Computed values

compound & symmetry & method & plasma energy ħω_p [eV] & √⟨v_F²⟩ [×10⁵ m/s] & ρ·λ [×10⁻¹⁶ Ω m²] & minimum unscreened plasma frequency [eV] & ω$_{p}$,max [eV] & figure of merit ρλ along the optimal transport axis [×10⁻¹⁶ Ω m²] \\
\hline
HoAuSn & P63mc & r²SCAN & 1.69 & 4.62 & 102 & 1.11 & 1.92 & 84.8 \\
InBaSb & Pnma & r2SCAN+rVV10 & 0.90 & 3.87 & 259 & 0.63 & 1.18 & 161 \\